Simulation summary

With PBEsol+D3(BJ), we obtain for CSi2O6 (space group C2) a mh* (harmonic average over directions) of 2.690 mₑ.